{"formula": "In₅Au₆", "sg": "Cmmm", "xc": "r2SCAN meta-GGA", "interband ε2 at 3 eV": 6.2, "interband ε2 at 5 eV": 3.8}
{"formula": "SnCrSbO₆", "sg": "P4₂nm", "xc": "r2SCAN+U", "first-order pressure coefficient of the electronic gap [meV/GPa]": 27.2, "calculated band gap volume deformation potential [eV]": -5.82, "calculated hydrostatic deformation potential of the lowest direct gap (dE/d ln V) [eV]": -6.01, "log-log slope of magnetic moment versus volume": 0.16, "B [GPa]": 214}
{"formula": "IrLa₄", "sg": "I4₁/amd", "xc": "r2SCAN meta-GGA", "E_f [eV atom⁻¹]": -0.4}
{"formula": "Ti2NbNi2", "sg": "P4/mbm", "xc": "r2SCAN meta-GGA", "interband ε2 at 3 eV": 19, "interband ε2 at 5 eV": 10}
{"formula": "SnNb₁₄Sb", "sg": "Cmmm", "xc": "r2SCAN meta-GGA", "interband ε2 at 3 eV": 18, "interband ε2 at 5 eV": 14}
{"formula": "PdIrMg₄Si₂", "sg": "P6̄m2", "xc": "r2SCAN meta-GGA", "⟨ε2^inter⟩ (800–2500 nm)": 13}
{"formula": "Ga₄MgSr₂Ge₃", "sg": "P4̄m2", "xc": "r2SCAN meta-GGA", "mean Bader charge on strontium atoms [e]": 1.38, "mean Bader charge on magnesium atoms [e]": 1.46, "mean Bader charge on gallium atoms [e]": -0.45, "mean Bader charge on germanium atoms [e]": -0.81}
{"formula": "marcasite-type CoTe₂", "xc": "r2SCAN meta-GGA", "ρλ product along the least favorable axis [×10⁻¹⁶ Ω m²]": 36.6, "degree of transport spin polarisation [%]": 100}
{"formula": "V₃SeI₇", "sg": "P1", "xc": "r2SCAN+U+rVV10", "in-plane electron effective mass [m_e]": 3.3, "electron DOS mass mde [m_e]": 3.5, "effective density of states in the conduction band at room temperature [cm^-3]": 1.7e+20, "energy of the next same-spin conduction band above the lowest conduction band [eV]": 0.07, "energy offset to the CBM of the other spin channel [eV]": 1.41, "hole mass [m_e]": 2.3}
{"formula": "FeVMoO7", "sg": "P-1", "xc": "r2SCAN+U", "2p orbital population per O atom (occupied states)": 4.8, "band center ε_2p − E_VBM of occupied O states [eV]": -2.21}
{"formula": "GaIrTaLi", "sg": "F4̄3m", "xc": "HSE06 hybrid DFT", "calculated band-gap energy [eV]": 1.4}
{"formula": "KAcHfO4", "sg": "I4mm", "xc": "r2SCAN meta-GGA", "splitting of the top two valence bands [eV]": 0.09}